orthorhombic ScMoN2 [Pnma], nonmagnetic calculation
functional: r²SCAN
volume per atom: 11 Å³/atom

KAl11O17 [P63/mmc]
functional: r²SCAN
formation energy from the elements: -3.3 eV atom⁻¹

cubic LiNiAl2 [Fm-3m], (331) facet, nonmagnetic calculation
functional: r²SCAN
γ_surf: 1.4 J/m2

monoclinic Ag2Al2Sn3GeS8 [P21]
functional: HSE
calculated energy band gap: 2.5 eV

orthorhombic Nb7VO20 [Immm]
functional: r²SCAN
density: 4.34 g/cm3
formation energy with respect to competing phases: 19 meV per atom
cohesive energy (E_coh): 6.63 eV atom⁻¹

orthorhombic CdZnAsI [Pna21]
functional: r2SCAN+rVV10
volume per atom: 30 Å³/atom

Ni4C [Pmma], (001) surface, slab: large
functional: RPBE
H adsorption energy (RPBE): -0.25 eV
energy of adsorption of CO (GGA-RPBE): -0.74 eV
E_ads(H) − E_ads(CO) (RPBE): 0.49 eV

ZnAl2O4 spinel, (100) facet
functional: band alignment in G0W0 (on r2SCAN's bands)
E_vac − E_VBM (G0W0, lowest-energy surface): 8.40 eV
G0W0 electron affinity of the most stable surface: 1.14 eV

triclinic Si39C41 [P1]
functional: r²SCAN
modulus of elasticity: 473 GPa

Ca5Ga19Si [I4]
functional: r²SCAN
formation energy from the elements: -0.4 eV atom⁻¹

orthorhombic SrNb2O4 [Pnma]
functional: r²SCAN
shear modulus μ: 86 GPa
modulus of elasticity: 222 GPa

tetragonal PbZn6In8Se20 [I-4]
functional: r2SCAN+rVV10
shear modulus μ: 20 GPa
modulus of elasticity: 51 GPa

cubic HfRuTe [F-43m], (110) facet
functional: r²SCAN
γ_surf: 1.4 J/m2

Cu3Al10Se17 [C2]
functional: r²SCAN
remark: the magnetic order is undecided
magnetic moment per atom: 0.0 μB per atom

AlSi2Te [P-3m1]
functional: r2SCAN+D4
density: 3.46 g/cm3
formation energy with respect to competing phases: 8 meV per atom

orthorhombic ScHf2ZrN5 [Cmcm]
functional: r²SCAN
magnetic moment per atom: 0.0 μB per atom

monoclinic AuIn7Ga8Al16O48 [P2], (100) facet
functional: r²SCAN
γ_surf: 0.6 J/m2

monoclinic LaReO4F2 [P21/c]
functional: r2SCAN+rVV10
magnetic moment per atom: 0.0 μB per atom

hexagonal CaIr2 [P63/mmc]
functional: r²SCAN
density: 13.28 g/cm3
cohesive energy (E_coh): 5.99 eV atom⁻¹
DOS at the Fermi level: 0.696 per eV per atom

rhombohedral LaCeN2 [R-3m]
functional: r²SCAN
remark: the magnetic order is undecided
largest local moment: 0.55 μ_B
saturation magnetic polarisation Js: 0.00 T
Fermi-level spin polarization magnitude: 0.00 %
energy advantage of parallel spin alignment over the best alternative arrangement: -1 meV per magnetic atom

monoclinic Ba3HfO4(O2) [P2/m]
functional: a fit to the RPA's screening (on r2SCAN's bands)
inverse screening radius: 1.36 Å⁻¹

tetragonal Sc2Hf4TaN8 [I4/mmm]
functional: r²SCAN
magnetic moment per atom: 0.0 μB per atom

B2 LiHg
functional: r²SCAN
density: 9.61 g/cm3
formation energy with respect to competing phases: -39 meV per atom
cohesive energy (E_coh): 1.40 eV atom⁻¹
DOS at the Fermi level: 0.29 per eV per atom

tetragonal Ti2AgN [P4/nmm]
functional: r²SCAN
remark: the magnetic order is undecided
largest local moment: 0.31 μ_B
saturation magnetic polarisation Js: 0.11 T
Fermi-level spin polarization magnitude: 5 %
energy advantage of parallel spin alignment over the best alternative arrangement: 8 meV per magnetic atom